Computed values

We ran r²SCAN on Ag replacing Pt in Ga₄Zn₃PtBa₂ in P4̄m2 (1-in-4 replacement) and found that its D(E) averaged from about 0.4 eV below to about 0.4 eV above EF is 0.469 states/eV per atom.
We ran BEEF-vdW on a neutral Ge self-interstitial in Ni₄La₂MgGe₃ in P4̄m2 (calculated in a cell of 30 atoms) (remark: doubtful: a label or description may not fit the structure that was computed) and found that its D(E) averaged from about 0.4 eV below to about 0.4 eV above EF is 0.631 states/eV per atom.
When a neutral Ir vacancy (site 2 of 3) in In₃Ir₅ in Cmmm (calculated in a cell of 32 atoms) is calculated with HISS, the D(E) averaged from about 0.4 eV below to about 0.4 eV above EF is 0.466 states/eV per atom.
When a neutral Hf-on-Zr antisite defect in ZrHfY₂N₄ in P2/m (calculated in a cell of 64 atoms) is calculated with GGA-PBEsol (remark: doubtful), the D(E) averaged from about 0.4 eV below to about 0.4 eV above EF is 0.262 states/eV per atom.
We ran GGA-PBEsol on a neutral Ti vacancy (site 2 of 3) in MgTi5 in P-6m2 (24-atom cell) and found that its D(E) averaged from about 0.4 eV below to about 0.4 eV above EF is 1.242 states/eV per atom.
We ran DFT-LDA on Ti3Zn2O in P4132 and found that its D(E) averaged from about 0.4 eV below to about 0.4 eV above EF is 0.843 states/eV per atom.
When Ag₅Au₂Pd in Pbam is calculated with r2SCAN-L, the D(E) averaged from about 0.4 eV below to about 0.4 eV above EF is 0.288 states/eV per atom.
We ran GGA-PBEsol on N replacing O in Pb₃Zr₅O in P6₃/mcm (1-in-4 replacement) and found that its D(E) averaged from about 0.4 eV below to about 0.4 eV above EF is 0.561 states/eV per atom.